DFT results

Formula, Symmetry, Case, Method, Remark, Result
Si, -, "interstitial Y (Yᵢ), charge +1, spin 1, about C3v symmetry, nucleus: Si with 4 Si at 2.34 to 2.54 Å and 1 Y at 2.82 Å, 2.82 Å from the atom with the most spin, mean of 3 alike", r2SCAN on HSE06 geometries, the ground state is unsure; the isotropic part lacks core polarization, ²⁹Si isotropic hyperfine coupling constant 0.47 MHz; axial spin-dipolar term b of the ²⁹Si A-tensor (A∥ = a_iso + 2b) -2.09 MHz
α-Al₂O₃, R3̄c, "defect pair of substitutional Si on the Al site and substitutional C on the Al site (Si(Al)–C(Al)), charge +2, atom: Si with 6 O at 1.78 to 1.86 Å, part of the defect", PBEsol ΔSCF on r2SCAN geometries, such values missed their lab check; the frozen core may make Si's shifts 10 to 20% too large, Si 2p binding energy minus that of silicon substituting for aluminum in charge state +1 -0.25 eV
gas-phase negative ion formation via e⁻ + YF₃ → YF₂ + F⁻, -, -, B2GP-PLYP-D3(BJ)//ωB97X-D3(BJ), not checked against measurements, thermodynamic threshold energy at 0 K 3.28 eV
pseudomorphic Co on Mo(100), -, -, RPBE, the same calculation in r2SCAN+rVV10 missed its lab check on wetting, "incremental formation energy per atom of layer 1 vs. unstrained bulk metal (negative values indicate wetting) -0.25 eV; per-atom energy of added monolayer 2 with the unstrained bulk metal as zero 0.13 eV; per-atom energy of added monolayer 3 with the unstrained bulk metal as zero 0.23 eV; change in surface free energy from the first ML at 0 K, with the metal chemical potential set to the bulk metal -0.40 J m⁻²; energy released per atom on forming the first monolayer from free gas-phase atoms (positive if exothermic) 4.60 eV; burial energy per atom of the first monolayer, below the substrate's top layer 0.60 eV"
CNH/Al₃Sc(111) with mixed Al/Sc termination, -, -, RPBE//rev-vdW-DF2, the same calculation in rev-vdW-DF2 missed its lab check, "formation energy (gas-phase references: CH₄, NH₃, H₂) 2.79 eV"
the gas-phase ion-pair formation e⁻ + WOBr3 → WBr3⁺ + O⁻ + e⁻, -, -, r2SCAN-D4//ωB97X-D3(BJ), not checked against measurements; a ground state's spin is unsure, thermodynamic threshold energy at 0 K 13.59 eV
a-Si₃N₄ surface bearing 4.3 NH₂ groups and 4.3 NH groups per nm², -, "reaction [C2H3O2]* + Hf(NMe2)4 → NMe2* + [C2H3O2]Hf(NMe2)3 (Hf(NMe2)4 = tetrakis(dimethylamido)hafnium) at a full inhibitor layer of acetic acid (bound by AcOH + NH2* → C2H3O2* + NH3; 4.3 per nm²), simulation cell cross-section 1.16 nm²", rev-vdW-DF2//r2SCAN+rVV10, not checked against measurements; an unconfirmed saddle; its edge-sharing tetrahedra may be unusually reactive; one patch of a glass that a learned potential made; the slab has a lower form, E_TS relative to the separated reactants 1.00 eV; surface reaction barrier starting from the adsorbed state 1.70 eV
aqueous cleavage of the Si-O bond of SiF3-OSO2OH (a cluster model of SiO2 in sulfuric acid) by OH⁻, -, "plus 3 explicit H2O, etchant conc. 1 M, proceeding associatively", PBE0-D3(BJ)/SMD//B3LYP-D4, this method missed its lab check; the change with temperature is unreliable, log10 of the reaction rate per bond in 1/s from the Eyring equation at 80 °C with 1 M etchant 9.9
gas-phase ion-pair formation e⁻ + BeMe2 → BeMe⁺ + CH3⁻ + e⁻, -, -, CCSD(T)//ωB97X-D3(BJ), not checked against measurements, thermodynamic threshold energy at 0 K 11.80 eV
PF3 adsorbed on Co/Si-terminated CoSi2(110), -, -, rev-vdW-DF2, -, "change in zero-point vibrational energy (ZPVE) upon adsorption 0.05 eV; q_ads (Bader) -0.07 e; work-function difference between the surface with and without the adsorbate, one adsorbate per 1.21 nm² 0.18 eV; maximum harmonic vibrational wavenumber of the adsorbate 816 1/cm"
"C₂H₆ on MnP-type RhSi(011), Si-terminated, in the b < a < c axis setting", -, -, detailed balance with unit sticking on r2SCAN+rVV10//rev-vdW-DF2, the same calculation in rev-vdW-DF2 missed its lab check on binding energies, log10 k_des (s⁻¹) at 200 °C 11.1; log10 k_des (s⁻¹) at 300 °C 11.5; log10 k_des (s⁻¹) at 400 °C 11.8
bare Ru(0001), -, "C atom (in C3H7Cl2Si; bonded to 3 H and C) of reacted Si(nPr)Cl3 (split into C3H7Cl2Si (on Ru) and Cl (on Ru)), coverage 0.99 per nm²", PBEsol ΔSCF on r2SCAN+rVV10 geometries, "its lab check passed, but had no case like this; other products may be lower; the hole is probably overscreened in this small cell; a charge-transfer final state, so the main line may lie higher", "C 1s binding energy (referenced to the Fermi level, calibrated to one measured line) 284.83 eV"
reaction Mo(PhMe)2(g) + 3 (CH3)3CNH2(g) → Mo(s) + 3 CH3C(CH2)CH3(g) + 3 CH3CN(g) + 4 C2H4(g), -, -, ωB97M(2) with measured sublimation enthalpies, the same calculation in ωB97M-V missed its lab check, reaction enthalpy at 298 K 5.84 eV
LiIrB, Fddd, "r2SCAN structure, axes a < b < c", LAK, -, mean Fermi velocity v_F 5.41 ×10⁵ m/s
interstitial H in amorphous In-Ga-O with an In/Ga atomic ratio of 1/1, -, "charge -1, hydroxyl configuration, O coordinated to Ga at 1.94 Å and In at 2.09 Å, second-nearest O to H at 1.54 Å", DFT (r2SCAN), a learned potential made the glass; this method's wavenumbers just missed their lab check, harmonic O–H bond-stretching wavenumber 2937 1/cm; r(O–H) 1.002 angstrom; QTAIM charge of H 0.62 e
"Cl_W in WSi₂(112) (tetragonal, Si-terminated, site depth 3.1 Å)", -, Cl moves off-site on relaxation, RPBE on rescaled rev-vdW-DF2 geometries, the same calculation in rev-vdW-DF2 missed its lab check on pure metals, formation energy of substitutional Cl on the W site relative to HCl(g) − 1/2 H₂(g) and W(s) 5.57 eV; energy change on moving the impurity to this site from an equivalent site 5.1 Å below the surface -1.02 eV